Computed values

Q: What does PBEsol give for Cs3KCl4 (space group Pm-3m)?
A: The G$_{VRH}$ is 7.13 GPa, the VRH-averaged elastic modulus E is 18.51 GPa, the largest normal-mode wavenumber at the simulation cell's Brillouin-zone center is 123.0 cm-1, the KCl–CsCl mixing energy (Fm-3m endmembers as reference) is 24.26 meV atom⁻¹, the polycrystalline Poisson's ratio ν (Hill average) is 0.298 and the polycrystalline longitudinal elastic wave velocity v$_l$ is 2.839 km s⁻¹.

In experiments on ZnO (wurtzite, P63mc), the thermal conductivity is 0.54 W/(cm K) (approximate value).
Q: What does PET-OMAD-S (machine-learned potential) give for B1 ZnO?
A: The average lattice thermal conductivity at room temperature is 7.042 W m⁻¹ K⁻¹ and the average κ$_L$ at room temperature (isotopically pure) is 7.121 W m⁻¹ K⁻¹.